{"compound": "beta-H2CdO2", "system": "neutral cadmium-site vacancy (V_Cd), -1.6% biaxial strain in the (0001) plane of the ordered structure, 45-atom supercell", "method": "PBE+D3", "net spin moment of the cell [μB]": 1.95, "largest spin moment on one atom [μB]": 0.152}
{"compound": "PbCdPF", "space_group": "#129", "system": "neutral lead-on-phosphorus antisite (Pb_P), cell size N_atoms = 32", "method": "DFT-LDA", "remark": "doubtful", "net spin moment of the cell [μB]": 0.169, "largest spin moment on one atom [μB]": 0.047}
{"compound": "monoclinic zirconium(IV) oxide", "system": "niobium replacing zirconium (Nb_Zr), doped with 25% niobium", "method": "DFT (PBEsol)", "net spin moment of the cell [μB]": 1, "largest spin moment on one atom [μB]": 0.493}
{"compound": "Pb5S3Se2", "space_group": "#12", "system": "neutral lead-site vacancy (V_Pb) (site 2 of 3), cell size N_atoms = 30", "method": "SCAN", "net spin moment of the cell [μB]": 0.019, "largest spin moment on one atom [μB]": 0.001}
{"compound": "LaYAl2O6", "space_group": "#155", "system": "cadmium replacing aluminum (Cd_Al), substituted fraction x = 1/8", "method": "DFT (PBEsol)", "net spin moment of the cell [μB]": 0.999, "largest spin moment on one atom [μB]": 0.104}
{"compound": "KLaTi2O6", "space_group": "#8", "system": "neutral oxygen-site vacancy (V_O) (site 1 of 4), cell size N_atoms = 30", "method": "DFT (PBE)", "remark": "doubtful: the moment doesn't fit the electron count, so bands are partly filled on this k-mesh", "net spin moment of the cell [μB]": 1.501, "largest spin moment on one atom [μB]": 0.343}
{"compound": "Rb2O6IBr", "space_group": "#160", "system": "nitrogen replacing oxygen (N_O) (next to 1 I), doped with 4.17% nitrogen", "method": "r2SCAN+D3(BJ)", "net spin moment of the cell [μB]": 1, "largest spin moment on one atom [μB]": 0.629}
{"compound": "Bi2GeO5", "space_group": "Cmc21", "system": "neutral F interstitial, 32-atom cell", "method": "PBE+D3(BJ)", "net spin moment of the cell [μB]": 1, "largest spin moment on one atom [μB]": 0.296}
{"compound": "Mg3NH3", "space_group": "#221", "system": "neutral nitrogen-site vacancy (V_N), cell size N_atoms = 56", "method": "DFT (PBE)", "remark": "doubtful: a missing or small moment may come from starting with too little spin, or none", "net spin moment of the cell [μB]": 0.000, "largest spin moment on one atom [μB]": 0.000}
{"compound": "aluminium antimonide (AlSb)", "space_group": "#119", "system": "neutral antimony-site vacancy (V_Sb), biaxially strained by +1.6% in the (001) plane, cell of 54 atoms", "method": "r2SCAN+rVV10", "remark": "doubtful: the moment doesn't fit the electron count, so bands are partly filled on this k-mesh", "net spin moment of the cell [μB]": 0.750, "largest spin moment on one atom [μB]": 0.057}
{"compound": "zinc-blende InAs", "space_group": "F-43m", "system": "Mg substituting for In, 25% Mg", "method": "PBE0", "remark": "doubtful", "net spin moment of the cell [μB]": 0.250, "largest spin moment on one atom [μB]": 0.031}
{"compound": "InB5N6", "space_group": "#8", "system": "carbon replacing nitrogen (C_N) (site 4 of 4), doped with 5.56% carbon", "method": "rev-vdW-DF2", "net spin moment of the cell [μB]": 1, "largest spin moment on one atom [μB]": 0.299}